Simulation summary

CaScSb in P4/nmm; r2SCAN+rVV10; ρλ along the worst axis 197 ×10⁻¹⁶ Ω m²
Ca5Ag6In in #71; r2SCAN; Vzz at the In nucleus 2.53 ×10²¹ V/m²; In quadrupolar asymmetry parameter ηQ 0.49; size of the In NMR quadrupolar coupling CQ 47.3 MHz; highest-frequency In NQR line 7.73 MHz
Cs2KMn3F12 in #15; r2SCAN+U; magnetization M 0.67 μ_B/atom
RaEu2F8 in #12; r2SCAN; number of electrons in occupied 5d states per Eu atom 0.9; normalized first moment of the occupied Eu 5d projected density of states about the VBM -3.32 eV; number of electrons in occupied 4f states per Eu atom 6.1; normalized first moment of the occupied Eu 4f projected density of states about the VBM -0.54 eV; number of electrons in occupied 2p states per F atom 5.6; normalized first moment of the occupied F 2p projected density of states about the VBM -2.50 eV
LuY7O12 in #24; r2SCAN; electron mass parallel to the a-axis 0.56 m₀; conduction-band effective mass along b 0.56 m₀; electron effective mass along the c axis 0.57 m₀
Mg2HfRh3 in #164; r2SCAN; Pugh's ductility index (B/G) 2.06; longitudinal sound velocity vL 5.17 km/s; transverse sound velocity 2.80 km/s; vm 3.13 km/s; Debye temperature 374 K; glass limit of κ_lat 0.97 W/(m·K)
orthorhombic Mo2NiB2; r2SCAN; ρλ along the worst axis 18.5 ×10⁻¹⁶ Ω m²
TaPd4Au3 in #12; r2SCAN; reflectivity (450 nm) 63 %; reflectivity (550 nm) 57 %; reflectivity (633 nm) 56 %; reflectivity (650 nm) 57 %